DFT results

SiH3N(CH3)2* on Ni/Si-terminated NiSi(111) bearing 1.9 pre-adsorbed N,N′-dimethylacetamidinate (Me-amd) ligands per nm², 1.54 nm² cell, Me-amd: N,N'-dimethylacetamidinate; RPBE//rev-vdW-DF2 (remark: the search may have missed a lower arrangement of the layer; a rough estimate, and no saddle); E_pen through the adlayer (relative to the gas phase): -0.04 eV
Si2H6 on Ru(0001) + 3.1 Me-amd/nm² precoverage, 1.59 nm² cell, Me-amd: N,N'-dimethylacetamidinate; r2SCAN+rVV10//rev-vdW-DF2 (remark: a rough estimate, and no saddle); E_pen through the adlayer (relative to the gas phase): 0.12 eV